Calculated properties

Ta4FeRh [P4/mcc], (101) surface, 5.9 Å film / r2SCAN / average nearest-neighbor distance ⟨dNN⟩ 2.506 Å / film thickness measured between the outermost atomic centers 4.301 Å / shortest interatomic distance d_min 2.362 Å
(110) CoPdNi2 surface [P4/mmm, tetragonal], 9.1-Å-thick slab / r2SCAN / average nearest-neighbor distance ⟨dNN⟩ 2.430 Å / film thickness measured between the outermost atomic centers 7.701 Å / shortest interatomic distance d_min 2.356 Å
(110) ZrIr2Zn surface [Fm-3m, cubic], 8.9-Å-thick slab / r2SCAN / average nearest-neighbor distance ⟨dNN⟩ 2.664 Å / film thickness measured between the outermost atomic centers 7.213 Å / shortest interatomic distance d_min 2.627 Å
(11-20) RbLiPbCl6 surface [P312, trigonal], 6.6-Å-thick slab / HSE06 / average nearest-neighbor distance ⟨dNN⟩ 2.504 Å / film thickness measured between the outermost atomic centers 7.755 Å / shortest interatomic distance d_min 2.349 Å
(001) Ir2Co5 surface [C2/m, monoclinic], 5.6-Å-thick slab / r2SCAN / average nearest-neighbor distance ⟨dNN⟩ 2.428 Å / film thickness measured between the outermost atomic centers 4.451 Å / shortest interatomic distance d_min 2.364 Å
(100) Ba2GaAsP surface [Pmmn, orthorhombic], 4.3-Å-thick slab / r2SCAN / average nearest-neighbor distance ⟨dNN⟩ 2.645 Å / film thickness measured between the outermost atomic centers 2.928 Å / shortest interatomic distance d_min 2.311 Å
MoRuGe, (11-20)-cut slab, ~8 Å thick, indexed on the ordered crystal's axes, outermost Ru replaced by W / PBEsol / average nearest-neighbor distance ⟨dNN⟩ 2.564 Å / thickness excluding van der Waals radii 7.440 Å / nearest-neighbour separation between a substitutional atom and the host film 2.610 Å
(101) Ti5NiGa4 surface [P4/mmm, tetragonal], 11.0-Å-thick slab / r2SCAN / average nearest-neighbor distance ⟨dNN⟩ 2.662 Å / film thickness measured between the outermost atomic centers 10.38 Å / shortest interatomic distance d_min 2.495 Å
PtSn2V2Se10 [Cm, monoclinic], two-dimensional (2D) nanosheet, 1-layer-thick film / r²SCAN+rVV10 (remark: not the ground state) / average nearest-neighbor distance ⟨dNN⟩ 2.540 Å / thickness excluding van der Waals radii 3.382 Å / lattice parameter a 3.571 Å / unit-cell parameter b 32.52 Å
(100) SnZn2Sb2 surface [I4cm, tetragonal], 16.6-Å-thick slab / PBEsol / average nearest-neighbor distance ⟨dNN⟩ 2.688 Å / film thickness measured between the outermost atomic centers 15.72 Å / shortest interatomic distance d_min 2.548 Å
(110) InGaAsSb surface [P4mm, tetragonal], 16.1-Å-thick slab / r2SCAN / average nearest-neighbor distance ⟨dNN⟩ 2.625 Å / film thickness measured between the outermost atomic centers 14.45 Å / shortest interatomic distance d_min 2.541 Å
FrCrSe2, (11-20) film, about 8 Å thick (on the ordered crystal's own axes), with Cs for the outermost Fr / PBEsol / average nearest-neighbor distance ⟨dNN⟩ 2.716 Å / thickness excluding van der Waals radii 7.037 Å / nearest-neighbour separation between a substitutional atom and the host film 3.802 Å